DFT results

- an adlayer of NH3 on Co/Si-terminated CoSi2(110), 1.21 nm² cell: harmonic free energies on rev-vdW-DF2 (remark: not checked against measurements; rough, and ignores reactions) equilibrium coverage (200 °C, under 10 Pa of NH3) 0.0 per nm², equilibrium coverage (300 °C, under 10 Pa of NH3) 0.0 per nm², equilibrium coverage (400 °C, under 10 Pa of NH3) 0.0 per nm²